First-principles data

Within SevenNet-0 (machine-learned potential), NbVAg₂O₆ (Fm3̄m) is found to have a bulk modulus B of 181 GPa.

Within DFT (PBE), Al₆Nb₃Hf₃C₁₀ (P3̄m1) is found to have a theoretical bandgap energy of 0.00 eV.

Pb₃SnGe₄ (Pmm2) was studied in DFT-LDA, where its theoretical bandgap energy equals 0.00 eV.

In₃PAs₂ (P6₃mc) was studied in GFN1-xTB (tight binding) (remark: without LO-TO splitting), where its ω_max(Γ) equals 340 cm^-1.

Within DFT (PBE), Al₅Mo₃ (P4/mmm) is found to have a mean atomic volume of 15.3 A^3/atom.

Within PBE+D3(BJ), CuAgBr₂ (P4̄m2) is found to have a mass per unit volume of 5.848 g/cm³, an average nearest-neighbor distance of 2.648 Å, a lattice parameter a of 4.036 Å, a unit-cell parameter c of 5.773 Å and an average Br-site bond length (4 nearest neighbors) of 2.648 Å.

Within DFT (PBEsol), SiGe (I4̄m2) is found to have a DOS within ~0.2 eV of EF of 0.362 states/eV per atom.

Within r2SCAN+rVV10, GeSiO₄ (C222₁) (remark: doubtful) is found to have a harmonic average of the effective mass of holes over crystal directions of 5.186 m_0.

MoTiBa₂O₆ (P4/mmm) (-0.5% biaxial strain in the (001) plane) was studied in DFT (PBE), where its lattice parameter a equals 4.006 Å, its unit-cell parameter c equals 8.171 Å, its mass per unit volume equals 6.516 g/cm³, its average nearest-neighbor distance equals 2.171 Å, its smallest first-neighbour distance of molybdenum equals 2.003 Å and its maximum distance from Mo to its first-shell neighbors equals 2.060 Å.

Within SCAN, TiPbSr₂O₆ (P4/mmm) (remark: doubtful: it includes the strain energy of another functional's geometry) is found to have a heat of formation of -2.64 eV atom⁻¹.

Cd₂TeS (P4̄m2) was studied in PBE0, where its theoretical bandgap energy equals 1.94 eV.

Within DFT (PBE), antifluorite Li2Se (Fm-3m) (+1.5% biaxial strain in the (110) plane, other dimensions held) is found to have an average nearest-neighbor distance of 2.616 Å, a smallest first-neighbour distance of selenium of 2.616 Å and a maximum distance from Se to its first-shell neighbors of 2.636 Å.

zinc-blende AlP (+2.4% biaxial strain in the (110) plane, other dimensions held) was studied in SevenNet-l3i5+D3(BJ) (machine-learned potential), where its E(ε) − E(0) equals 15.20 meV atom⁻¹ and its half-trace of the in-plane stress tensor (compression negative) equals 4.745 GPa.

Within MS2, TaVC₂ (R3̄m) (+1% biaxial strain in the (0001) plane) is found to have a DOS within ~0.2 eV of EF of 0.422 states/eV per atom and a mean Fermi speed of 4.939 10⁵ m/s.

A sheet of AlGaMnTe₄ was studied in DFT (PBEsol), where its total magnetic moment per atom equals 0.63 μB/atom.

Within DFT (PBEsol), Zn3S2Se (P3m1) (+4.5% biaxial strain in the (0001) plane, other dimensions held) is found to have an electron effective mass m* of 0.12 m_0.